DFT results

| Crystal | Case | Theory | Remark | Initial-state Zn 1s binding-energy shift (relative to its element's mean in the defect-free film) [eV] | Initial-state Zn 1s binding-energy shift (relative to the same atom without the defect) [eV] |
|---|---|---|---|---|---|
| amorphous GaZnO_x (Ga/Zn = 1/1) | Zn atom (bonded to 5 O; 3.83 Å from the defect) at an O vacancy holding one H (charge +1; as H on metal; the missing O was bonded to 2 Ga and 1 Zn; nearest metals Ga at 1.8 Å, Zn at 2.1 Å, Ga at 2.8 Å, Zn at 2.9 Å and Ga at 3.2 Å) | r2SCAN | not checked against measurements; a learned potential made the glass; without the cell's charged background, about 0.2 eV higher per unit of positive charge; with the core hole its sign may differ | -0.26 | -0.03 |
| amorphous In-Zn oxide (In:Zn = 1:5) | Zn atom (bonded to 3 O; to 4 O without the defect; 1.73 Å from the defect) at an O vacancy (charge 0; the missing O was bonded to 4 Zn; nearest metals Zn at 1.6 Å, Zn at 1.7 Å, Zn at 1.8 Å, Zn at 2.0 Å and Zn at 3.4 Å) | r2SCAN | not checked against measurements; a learned potential made the glass; with the core hole its sign may differ | 0.62 | 0.96 |
| amorphous GaZnO_x (Ga/Zn = 1/5) | Zn atom (bonded to 5 O; 2.63 Å from the defect) at interstitial H (charge -1; as a hydroxyl; nearest metals Zn at 2.4 Å, Zn at 2.5 Å, Zn at 2.6 Å, Zn at 2.6 Å and Zn at 2.8 Å) | r2SCAN | not checked against measurements; a learned potential made the glass; it may ionize in a larger cell; metals trap two of the electrons, and in HSE06 such forms are almost never as stable as charge +1; includes a lasting rearrangement of the glass; without the cell's charged background, about 0.2 eV higher per unit of positive charge; with the core hole its sign may differ | -0.25 | 0.11 |
| amorphous GaZnO_x (Ga/Zn = 1/2) | Zn atom (bonded to 4 O; 3.49 Å from the defect) at an O vacancy (charge 0; the missing O was bonded to 1 Ga and 3 Zn; nearest metals Zn at 1.4 Å, Ga at 1.7 Å, Zn at 2.5 Å, Zn at 2.7 Å and Zn at 2.8 Å) | r2SCAN | not checked against measurements; a learned potential made the glass; with the core hole its sign may differ | 0.11 | -0.15 |
| amorphous In-Zn oxide (In:Zn = 1:2) | Zn atom (neighbours O at 1.98, 2.01 and 2.13 Å; H at 1.66 Å; nearest metal In at 2.72 Å; 1.66 Å from the defect) at an O vacancy with one H 2.5 Å away (charge -1; as H on metal; the missing O was bonded to 1 In and 3 Zn; the metals nearest to the vacant site are In at 1.6 Å, Zn at 1.8 Å, Zn at 1.8 Å, Zn at 2.1 Å and In at 3.4 Å) | r2SCAN | not checked against measurements; a learned potential made the glass; it may ionize in a larger cell; metals trap two of the electrons, and in HSE06 such forms are almost never as stable as charge +1; without the cell's charged background, about 0.2 eV higher per unit of positive charge; with the core hole its sign may differ | 0.76 | 0.63 |
| amorphous indium gallium zinc oxide with an atomic ratio of In:Ga:Zn = 5:1:3 | Zn atom (bonded to 4 O; 2.34 Å from the defect) at interstitial H (charge -1; as a hydroxyl; nearest metals Zn at 2.3 Å, Zn at 2.4 Å, In at 2.5 Å, Zn at 2.7 Å and Ga at 2.8 Å) | r2SCAN | not checked against measurements; a learned potential made the glass; the structure isn't a minimum in HSE06; it may ionize in a larger cell; metals trap two of the electrons, and in HSE06 such forms are almost never as stable as charge +1; includes a lasting rearrangement of the glass; without the cell's charged background, about 0.2 eV higher per unit of positive charge; with the core hole its sign may differ | 0.11 | -0.08 |
| amorphous In-Ga-Zn oxide (In:Ga:Zn = 1:1:4) | Zn atom (bonded to 4 O; 3.84 Å from the defect) at interstitial H (charge +1; as a hydroxyl; nearest metals Zn at 2.4 Å, Zn at 2.4 Å, Zn at 2.5 Å, Zn at 2.7 Å and In at 2.7 Å) | r2SCAN | not checked against measurements; a learned potential made the glass; without the cell's charged background, about 0.2 eV higher per unit of positive charge; with the core hole its sign may differ | 0.12 | 0.20 |
| amorphous indium gallium zinc oxide with an atomic ratio of In:Ga:Zn = 3:1:2 | Zn atom (bonded to 4 O; 3.21 Å from the defect) at interstitial H (charge +1; as a hydroxyl; nearest metals Ga at 2.3 Å, In at 2.7 Å, In at 2.7 Å, In at 2.9 Å and In at 2.9 Å) | r2SCAN | not checked against measurements; a learned potential made the glass; includes a lasting rearrangement of the glass; without the cell's charged background, about 0.2 eV higher per unit of positive charge; with the core hole its sign may differ | -0.16 | -0.20 |
| amorphous indium gallium zinc oxide with an atomic ratio of In:Ga:Zn = 1:3:2 | Zn atom (neighbours O at 1.91, 2.01, 2.07 and 2.08 Å; nearest metal Ga at 3.08 Å; 2.51 Å from the defect) at interstitial H (charge +1; as a hydroxyl; nearest metals Zn at 2.5 Å, Zn at 2.5 Å, In at 2.6 Å, In at 2.7 Å and In at 2.8 Å) | r2SCAN | not checked against measurements; a learned potential made the glass; without the cell's charged background, about 0.2 eV higher per unit of positive charge; with the core hole its sign may differ | 0.39 | 0.53 |
| amorphous indium gallium zinc oxide with an atomic ratio of In:Ga:Zn = 2:1:1 | Zn atom (with a share of the trapped electrons; neighbours O at 1.88, 2.04 and 2.27 Å; nearest metal In at 2.80 Å; 1.6 Å from the defect) at an O vacancy with one H 2.6 Å away (charge -1; as H on metal; the missing O was bonded to 2 In and 2 Zn; the metals nearest to the vacant site are Zn at 1.6 Å, In at 1.9 Å, In at 2.1 Å, Zn at 2.5 Å and Zn at 3.5 Å) | r2SCAN | not checked against measurements; a learned potential made the glass; metals trap two of the electrons, and in HSE06 such forms are almost never as stable as charge +1; without the cell's charged background, about 0.2 eV higher per unit of positive charge; with the core hole its sign may differ | 1.09 | 1.20 |
| amorphous InZnO_x (In/Zn = 2/1) | Zn atom (bonded to 4 O; 3.49 Å from the defect) at an O vacancy (charge +2; the missing O was bonded to 2 In and 1 Zn; nearest metals In at 2.4 Å, Zn at 2.6 Å, In at 2.8 Å, In at 3.0 Å and In at 3.1 Å) | r2SCAN | not checked against measurements; a learned potential made the glass; without the cell's charged background, about 0.2 eV higher per unit of positive charge; with the core hole its sign may differ | 0.03 | 0.05 |
| amorphous indium gallium zinc oxide with an atomic ratio of In:Ga:Zn = 2:1:3 | Zn atom (bonded to 4 O; 3.07 Å from the defect) at an O vacancy holding one H (charge -1; as H on metal; the missing O was bonded to 2 In, 1 Ga and 1 Zn; nearest metals In at 2.0 Å, In at 2.2 Å, Zn at 2.5 Å, Ga at 3.0 Å and Zn at 3.1 Å) | r2SCAN | not checked against measurements; a learned potential made the glass; metals trap two of the electrons, and in HSE06 such forms are almost never as stable as charge +1; without the cell's charged background, about 0.2 eV higher per unit of positive charge; with the core hole its sign may differ | 0.45 | 0.15 |
| amorphous indium gallium zinc oxide with an atomic ratio of In:Ga:Zn = 1:2:1 | Zn atom (bonded to 4 O; 3.65 Å from the defect) at an O vacancy (charge +2; the missing O was bonded to 2 Ga and 1 Zn; nearest metals Zn at 2.1 Å, Ga at 2.3 Å, Ga at 2.9 Å, Ga at 3.0 Å and Zn at 3.7 Å) | r2SCAN | not checked against measurements; a learned potential made the glass; without the cell's charged background, about 0.2 eV higher per unit of positive charge; with the core hole its sign may differ | -0.38 | -0.20 |